Within r²SCAN+rVV10, SnSiC2 [P3m1, trigonal] (P3m1 order with 38% unlike pairs) (remark: doubtful: it includes the strain energy of another functional's geometry) is found to have an E − E(P3m1 order, 25% unlike pairs) of -9.314 meV/atom.
Ga2NP [P3m1, trigonal] (P3m1 order with 50% unlike pairs) was studied in PBEsol (remark: doubtful: it includes the strain energy of another functional's geometry), where its E − E(P3m1 order, 25% unlike pairs) equals 19.21 meV/atom.
Within PBEsol, HgZnSe2 [P6_3mc, hexagonal] (P3m1 order with 50% unlike pairs) is found to have an E − E(P3m1 order, 25% unlike pairs) of 1.014 meV/atom.
Ga4Te2SeS [P3m1, trigonal] (P3m1 order with 12% unlike pairs) was studied in revPBE+D3 (remark: doubtful: it includes the strain energy of another functional's geometry), where its E − E(P3m1 order, 25% unlike pairs) equals 1.186 meV/atom.
Ti4S5Se3 [P3m1] (P3m1 order with 10% unlike pairs) was studied in PET-MAD-S 1.6 (machine-learned potential) (remark: doubtful: it includes the strain energy of another functional's geometry), where its E − E(P3m1 order, 25% unlike pairs) equals 0.835 meV/atom.
Within r2SCAN, Ga3Al5As8 [P3m1] (P3m1 order with 12% unlike pairs) is found to have an E − E(P3m1 order, 25% unlike pairs) of -0.678 meV/atom.
Within SevenNet-l3i5 (machine-learned potential), NbMoCN [Pmm2, orthorhombic] is found to have an E − E(P3m1 order, 25% unlike pairs) of -24.94 meV/atom.
Within r2SCAN, InAlN2 [P3m1] (P3m1 order with 50% unlike pairs) (remark: doubtful: it includes the strain energy of another functional's geometry) is found to have an E − E(P3m1 order, 25% unlike pairs) of -1.727 meV/atom.
HgZnS2 [P3m1, trigonal] (P3m1 order with 12% unlike pairs) was studied in Stillinger-Weber (force field), where its E − E(P3m1 order, 25% unlike pairs) equals 0.216 meV/atom.
HfSSe [P-3m1, trigonal] (P-3m1 order with 38% unlike pairs) was studied in r²SCAN+D3(BJ), where its E − E(P3m1 order, 25% unlike pairs) equals 0.119 meV/atom.
Within PET-MAD-S 1.6 (machine-learned potential), In4TeSe2S [P3m1, trigonal] (P3m1 order with 12% unlike pairs) (remark: doubtful: it includes the strain energy of another functional's geometry) is found to have an E − E(P3m1 order, 25% unlike pairs) of -1.578 meV/atom.
Within PBE+D3(BJ), In4Te2SeS [P3m1, trigonal] (P3m1 order with 0% unlike pairs) is found to have an E − E(P3m1 order, 25% unlike pairs) of -1.309 meV/atom.
MoSiC2 [P3m1, trigonal] (P3m1 order with 12% unlike pairs) was studied in PET-MAD-S 1.6 (machine-learned potential), where its E − E(P3m1 order, 25% unlike pairs) equals -23.10 meV/atom.
Within vdW-DF-C09, Cd2SSe [P3m1, trigonal] (P3m1 order with 12% unlike pairs) (remark: doubtful: it includes the strain energy of another functional's geometry) is found to have an E − E(P3m1 order, 25% unlike pairs) of -0.181 meV/atom.
Within PBE+D3(BJ), MgCd3Zn2O6 [P3m1, trigonal] (P3m1 order with 12% unlike pairs) (remark: doubtful: it includes the strain energy of another functional's geometry) is found to have an E − E(P3m1 order, 25% unlike pairs) of -1.092 meV/atom.
Ga3Al5N8 [P3m1, trigonal] (P3m1 order with 12% unlike pairs) was studied in r2SCAN (remark: doubtful: it includes the strain energy of another functional's geometry), where its E − E(P3m1 order, 25% unlike pairs) equals -0.386 meV/atom.
GaAlN2 [P3m1, trigonal] (P3m1 order with 12% unlike pairs) was studied in HSE06 (remark: doubtful: it includes the strain energy of another functional's geometry), where its E − E(P3m1 order, 25% unlike pairs) equals -0.636 meV/atom.
TiSiC2 [P3m1] (P3m1 order with 38% unlike pairs) was studied in PBE, where its E − E(P3m1 order, 25% unlike pairs) equals 17.82 meV/atom.
In4TeSeS2 [P3m1, trigonal] (P3m1 order with 0% unlike pairs) was studied in PET-OMAD-S (machine-learned potential) (remark: doubtful: it includes the strain energy of another functional's geometry), where its E − E(P3m1 order, 25% unlike pairs) equals -1.029 meV/atom.
Within r2SCAN, Ga4TeSe2S [P3m1] (P3m1 order with 0% unlike pairs) (remark: doubtful: it includes the strain energy of another functional's geometry) is found to have an E − E(P3m1 order, 25% unlike pairs) of -0.212 meV/atom.
TaSiC2 [P3m1] (P3m1 order with 38% unlike pairs) was studied in PET-OMat-S (machine-learned potential), where its E − E(P3m1 order, 25% unlike pairs) equals 40.62 meV/atom.
MgZnO2 [P3m1, trigonal] (P3m1 order with 50% unlike pairs) was studied in PBEsol, where its E − E(P3m1 order, 25% unlike pairs) equals -4.380 meV/atom.
CdZnS2 [P3m1, trigonal] (P3m1 order with 12% unlike pairs) was studied in LDA, where its E − E(P3m1 order, 25% unlike pairs) equals -0.451 meV/atom.
Within MACE-MPA-0+D3(BJ) (machine-learned potential), PtSSe [P3m1] (P3m1 order with 38% unlike pairs) is found to have an E − E(P3m1 order, 25% unlike pairs) of -10.59 meV/atom.
InGaP2 [P3m1] (P3m1 order with 12% unlike pairs) was studied in LDA, where its E − E(P3m1 order, 25% unlike pairs) equals -0.054 meV/atom.
NbSiC2 [P3m1, trigonal] (P3m1 order with 12% unlike pairs) was studied in PET-OMAD-S (machine-learned potential), where its E − E(P3m1 order, 25% unlike pairs) equals -42.63 meV/atom.
InScN2 [P3m1, trigonal] (P3m1 order with 38% unlike pairs) was studied in r2SCAN, where its E − E(P3m1 order, 25% unlike pairs) equals 7.421 meV/atom.